Calculated properties

Ag4Cu3Al (space group R3m) / vdW-DF3-opt1 / DOS near E$_{F}$ (about ±0.4 eV) 0.288 states/eV per atom
AgGa$_{6}$Sn (space group #123), neutral gallium antisite on the silver site, 32-atom cell / r2SCAN meta-GGA (remark: doubtful) / DOS near E$_{F}$ (about ±0.4 eV) 0.348 states/eV per atom
CrNi5P (space group P4/mmm), As substituting for P, 1 in 4 / r2SCAN meta-GGA / DOS near E$_{F}$ (about ±0.4 eV) 0.762 states/eV per atom / near-E$_{F}$ spin polarization 59.06 % / net magnetic moment of the simulation cell (spin only) 12.67 μB / maximum spin magnetic moment on a single atom 2.834 μB
Mo$_{6}$IrPt (space group #200), iron-on-iridium substitution, 1 in 4 / r2SCAN meta-GGA / DOS near E$_{F}$ (about ±0.4 eV) 0.939 states/eV per atom / near-E$_{F}$ spin polarization -1.45 % / net magnetic moment of the simulation cell (spin only) 3.457 μB / maximum spin magnetic moment on a single atom 2.824 μB
CaAuAl (space group Pnma), neutral Au-on-Ca antisite, 24-atom cell / BEEF-vdW / DOS near E$_{F}$ (about ±0.4 eV) 0.421 states/eV per atom
TaPt$_{9}$Ga$_{2}$ (space group #123), lead-on-gallium substitution, 1 in 8 / DFT (PBEsol) / DOS near E$_{F}$ (about ±0.4 eV) 0.391 states/eV per atom
YIrSi (space group #62) / DFT-LDA / DOS near E$_{F}$ (about ±0.4 eV) 0.443 states/eV per atom
Mo2V2S5Te3 (space group P3m1), neutral Te vacancy (site 1 of 3), 36-atom cell / rVV10 / DOS near E$_{F}$ (about ±0.4 eV) 0.464 states/eV per atom / near-E$_{F}$ spin polarization -18.04 % / net magnetic moment of the simulation cell (spin only) 4.597 μB / maximum spin magnetic moment on a single atom 0.750 μB
La$_{2}$PtNi$_{3}$As$_{4}$ (space group #21), cobalt-on-nickel substitution (5-fold site), 1 in 9 / HISS / DOS near E$_{F}$ (about ±0.4 eV) 0.312 states/eV per atom
TiTaGe (space group P31m), Nb substituting for Ti, 1 in 9 / BEEF-vdW / DOS near E$_{F}$ (about ±0.4 eV) 0.839 states/eV per atom
Ta$_{2}$PdS$_{6}$ (space group #12), silicon-on-sulfur substitution (site 3 of 3), 1 in 18 / HSEsol / DOS near E$_{F}$ (about ±0.4 eV) 0.179 states/eV per atom
TiWN$_{2}$ (space group #156), neutral nitrogen monovacancy (next to 4 W), 32-atom cell / r2SCAN meta-GGA / DOS near E$_{F}$ (about ±0.4 eV) 0.486 states/eV per atom
Sr$_{3}$TaTi$_{2}$O$_{9}$ (space group #164), neutral oxygen monovacancy (next to 2 Ti), 30-atom cell / r2SCAN+D3(BJ)-ATM / DOS near E$_{F}$ (about ±0.4 eV) 0.285 states/eV per atom
TiV$_{3}$C$_{2}$Ge$_{2}$ (space group #156) / DFT-LDA / DOS near E$_{F}$ (about ±0.4 eV) 0.612 states/eV per atom
NpPd3 (space group Pm-3m) / DFT (PBEsol) / DOS near E$_{F}$ (about ±0.4 eV) 1.859 states/eV per atom / maximum spin magnetic moment on a single atom 3.165 μB; vs experiment: ordered moment = 2 μB (AuCu3 type, for Np, neutron diffraction or Mössbauer)
Y$_{4}$HfN$_{5}$ (space group #87) / TPSS / DOS near E$_{F}$ (about ±0.4 eV) 0.138 states/eV per atom